DFT results

At the r²SCAN level, Ti4VCo3 in Pmmm, #47 shows an imaginary part of the dielectric constant due to interband transitions at 3 eV of 25 and an imaginary part of the dielectric constant due to interband transitions at 5 eV of 8.5.
According to r²SCAN, Sr4YIn5 in P4/mmm, #123 has an imaginary part of the dielectric constant due to interband transitions at 0.5 eV of 74, an imaginary part of the dielectric constant due to interband transitions at 0.75 eV of 26, an imaginary part of the dielectric constant due to interband transitions at 1 eV of 18, an imaginary part of the dielectric constant due to interband transitions at 1.25 eV of 18, an imaginary part of the dielectric constant due to interband transitions at 1.5 eV of 17 and an imaginary part of the dielectric constant due to interband transitions at 2 eV of 15.
According to r²SCAN, Y3Ru2Ge7 in Cmmm, #65 has an imaginary part of the dielectric constant due to interband transitions at 3 eV of 14 and an imaginary part of the dielectric constant due to interband transitions at 5 eV of 9.7.
According to r²SCAN, Sr2PtGe3 in Fmmm has an imaginary part of the dielectric constant due to interband transitions at 0.5 eV of 31, an imaginary part of the dielectric constant due to interband transitions at 0.75 eV of 27, an imaginary part of the dielectric constant due to interband transitions at 1 eV of 17, an imaginary part of the dielectric constant due to interband transitions at 1.25 eV of 15, an imaginary part of the dielectric constant due to interband transitions at 1.5 eV of 11 and an imaginary part of the dielectric constant due to interband transitions at 2 eV of 12.
According to r²SCAN, YNiB4 in Pbam has an imaginary part of the dielectric constant due to interband transitions at 3 eV of 11 and an imaginary part of the dielectric constant due to interband transitions at 5 eV of 8.6.
At the r²SCAN level, Y2Au2GeSi in P3m1 shows an imaginary part of the dielectric constant due to interband transitions at 0.5 eV of 6.6, an imaginary part of the dielectric constant due to interband transitions at 0.75 eV of 8.7, an imaginary part of the dielectric constant due to interband transitions at 1 eV of 11, an imaginary part of the dielectric constant due to interband transitions at 1.25 eV of 28, an imaginary part of the dielectric constant due to interband transitions at 1.5 eV of 38 and an imaginary part of the dielectric constant due to interband transitions at 2 eV of 27.
At the r²SCAN level, Ca2Pd3 in Immm, #71 shows an imaginary part of the dielectric constant due to interband transitions at 3 eV of 10 and an imaginary part of the dielectric constant due to interband transitions at 5 eV of 5.3.
According to r²SCAN, SrRhO3 in I4/mcm, #140 has an imaginary part of the dielectric constant due to interband transitions at 3 eV of 3.8 and an imaginary part of the dielectric constant due to interband transitions at 5 eV of 6.3.
At the r²SCAN level, BaGa3Ge in I4mm shows an imaginary part of the dielectric constant due to interband transitions at 3 eV of 19 and an imaginary part of the dielectric constant due to interband transitions at 5 eV of 6.2.
According to r²SCAN, Sr2Ag2Zn3 in C2/m, #12 has an imaginary part of the dielectric constant due to interband transitions at 0.5 eV of 81, an imaginary part of the dielectric constant due to interband transitions at 0.75 eV of 43, an imaginary part of the dielectric constant due to interband transitions at 1 eV of 34, an imaginary part of the dielectric constant due to interband transitions at 1.25 eV of 21, an imaginary part of the dielectric constant due to interband transitions at 1.5 eV of 14 and an imaginary part of the dielectric constant due to interband transitions at 2 eV of 8.8.
At the r²SCAN level, Na2Ag3Zn in R-3m, #166 shows an imaginary part of the dielectric constant due to interband transitions at 0.5 eV of 120, an imaginary part of the dielectric constant due to interband transitions at 0.75 eV of 98, an imaginary part of the dielectric constant due to interband transitions at 1 eV of 50, an imaginary part of the dielectric constant due to interband transitions at 1.25 eV of 33, an imaginary part of the dielectric constant due to interband transitions at 1.5 eV of 21 and an imaginary part of the dielectric constant due to interband transitions at 2 eV of 7.2.
According to r²SCAN, Zr2Al3Si2 in C2/m, #12 has an imaginary part of the dielectric constant due to interband transitions at 3 eV of 22 and an imaginary part of the dielectric constant due to interband transitions at 5 eV of 13.
At the r²SCAN level, RhPd6Zn5 in Cmmm shows an imaginary part of the dielectric constant due to interband transitions at 3 eV of 11 and an imaginary part of the dielectric constant due to interband transitions at 5 eV of 5.4.
According to r²SCAN, Y3Au2In9 in Immm, #71 has an imaginary part of the dielectric constant due to interband transitions at 3 eV of 17 and an imaginary part of the dielectric constant due to interband transitions at 5 eV of 4.9.
At the r²SCAN level, YAmN2 in R-3m shows an imaginary part of the dielectric constant due to interband transitions at 3 eV of 6.2 and an imaginary part of the dielectric constant due to interband transitions at 5 eV of 3.5.
According to r2SCAN+rVV10, MgInTe2 in R-3m has an imaginary part of the dielectric constant due to interband transitions at 0.5 eV of 0.00, an imaginary part of the dielectric constant due to interband transitions at 0.75 eV of 0.00, an imaginary part of the dielectric constant due to interband transitions at 1 eV of 0.01, an imaginary part of the dielectric constant due to interband transitions at 1.25 eV of 0.73, an imaginary part of the dielectric constant due to interband transitions at 1.5 eV of 3.9 and an imaginary part of the dielectric constant due to interband transitions at 2 eV of 16.
At the r2SCAN+rVV10 level, Ca2SbS in R-3m, #166 shows an imaginary part of the dielectric constant due to interband transitions at 0.5 eV of 0.00, an imaginary part of the dielectric constant due to interband transitions at 0.75 eV of 1.4, an imaginary part of the dielectric constant due to interband transitions at 1 eV of 7.7, an imaginary part of the dielectric constant due to interband transitions at 1.25 eV of 8.7, an imaginary part of the dielectric constant due to interband transitions at 1.5 eV of 4.9 and an imaginary part of the dielectric constant due to interband transitions at 2 eV of 1.3.
At the r²SCAN level, LaZn4 in Cmcm, #63 shows an imaginary part of the dielectric constant due to interband transitions at 0.5 eV of 108, an imaginary part of the dielectric constant due to interband transitions at 0.75 eV of 66, an imaginary part of the dielectric constant due to interband transitions at 1 eV of 39, an imaginary part of the dielectric constant due to interband transitions at 1.25 eV of 28, an imaginary part of the dielectric constant due to interband transitions at 1.5 eV of 19 and an imaginary part of the dielectric constant due to interband transitions at 2 eV of 17.
According to r²SCAN, Pd5GaSi in P4/mmm has an imaginary part of the dielectric constant due to interband transitions at 0.5 eV of 17, an imaginary part of the dielectric constant due to interband transitions at 0.75 eV of 22, an imaginary part of the dielectric constant due to interband transitions at 1 eV of 31, an imaginary part of the dielectric constant due to interband transitions at 1.25 eV of 32, an imaginary part of the dielectric constant due to interband transitions at 1.5 eV of 25 and an imaginary part of the dielectric constant due to interband transitions at 2 eV of 28.
At the r²SCAN level, Pd2Pt3Cu2 in C2/m, #12 shows an imaginary part of the dielectric constant due to interband transitions at 3 eV of 11 and an imaginary part of the dielectric constant due to interband transitions at 5 eV of 5.2.
At the r²SCAN level, Sc5ZrAl6 in Immm, #71 shows an imaginary part of the dielectric constant due to interband transitions at 3 eV of 13 and an imaginary part of the dielectric constant due to interband transitions at 5 eV of 5.0.
According to r²SCAN, Zn2Al in P-3m1, #164 has an imaginary part of the dielectric constant due to interband transitions at 3 eV of 10 and an imaginary part of the dielectric constant due to interband transitions at 5 eV of 1.5.
According to r²SCAN, La2ScZrO in P4/mmm has an imaginary part of the dielectric constant due to interband transitions at 0.5 eV of 47, an imaginary part of the dielectric constant due to interband transitions at 0.75 eV of 65, an imaginary part of the dielectric constant due to interband transitions at 1 eV of 48, an imaginary part of the dielectric constant due to interband transitions at 1.25 eV of 38, an imaginary part of the dielectric constant due to interband transitions at 1.5 eV of 32 and an imaginary part of the dielectric constant due to interband transitions at 2 eV of 17.
At the r²SCAN level, SrPd2SnSi in P4/nmm, #129 shows an imaginary part of the dielectric constant due to interband transitions at 0.5 eV of 44, an imaginary part of the dielectric constant due to interband transitions at 0.75 eV of 48, an imaginary part of the dielectric constant due to interband transitions at 1 eV of 41, an imaginary part of the dielectric constant due to interband transitions at 1.25 eV of 29, an imaginary part of the dielectric constant due to interband transitions at 1.5 eV of 27 and an imaginary part of the dielectric constant due to interband transitions at 2 eV of 10.
According to r²SCAN, ZrGa3Al2 in Cmmm, #65 has an imaginary part of the dielectric constant due to interband transitions at 3 eV of 28 and an imaginary part of the dielectric constant due to interband transitions at 5 eV of 8.1.
At the r²SCAN level, ZnNb2Se4 in C2/m shows an imaginary part of the dielectric constant due to interband transitions at 3 eV of 15 and an imaginary part of the dielectric constant due to interband transitions at 5 eV of 13.
According to r²SCAN, Ca2Ag5Ga2 in P4/mmm, #123 has an imaginary part of the dielectric constant due to interband transitions at 3 eV of 4.5 and an imaginary part of the dielectric constant due to interband transitions at 5 eV of 4.0.
According to r²SCAN, Sc4NiPt2Zn in R-3m, #166 has an imaginary part of the dielectric constant due to interband transitions at 0.5 eV of 71, an imaginary part of the dielectric constant due to interband transitions at 0.75 eV of 34, an imaginary part of the dielectric constant due to interband transitions at 1 eV of 18, an imaginary part of the dielectric constant due to interband transitions at 1.25 eV of 10, an imaginary part of the dielectric constant due to interband transitions at 1.5 eV of 7.6 and an imaginary part of the dielectric constant due to interband transitions at 2 eV of 6.7.
According to r²SCAN, Ir4PtGa5 in P4/mmm, #123 has an imaginary part of the dielectric constant due to interband transitions at 3 eV of 12 and an imaginary part of the dielectric constant due to interband transitions at 5 eV of 7.3.
According to r²SCAN, TaAs in P-6m2 has an imaginary part of the dielectric constant due to interband transitions at 0.5 eV of 16, an imaginary part of the dielectric constant due to interband transitions at 0.75 eV of 19, an imaginary part of the dielectric constant due to interband transitions at 1 eV of 18, an imaginary part of the dielectric constant due to interband transitions at 1.25 eV of 18, an imaginary part of the dielectric constant due to interband transitions at 1.5 eV of 20 and an imaginary part of the dielectric constant due to interband transitions at 2 eV of 23.
At the r²SCAN level, Sr2LaZn9 in R-3m, #166 shows an imaginary part of the dielectric constant due to interband transitions at 0.5 eV of 85, an imaginary part of the dielectric constant due to interband transitions at 0.75 eV of 71, an imaginary part of the dielectric constant due to interband transitions at 1 eV of 51, an imaginary part of the dielectric constant due to interband transitions at 1.25 eV of 40, an imaginary part of the dielectric constant due to interband transitions at 1.5 eV of 31 and an imaginary part of the dielectric constant due to interband transitions at 2 eV of 14.
According to r²SCAN, Ga5Al2 in C2/c, #15 has an imaginary part of the dielectric constant due to interband transitions at 0.5 eV of 162, an imaginary part of the dielectric constant due to interband transitions at 0.75 eV of 97, an imaginary part of the dielectric constant due to interband transitions at 1 eV of 58, an imaginary part of the dielectric constant due to interband transitions at 1.25 eV of 44, an imaginary part of the dielectric constant due to interband transitions at 1.5 eV of 39 and an imaginary part of the dielectric constant due to interband transitions at 2 eV of 31.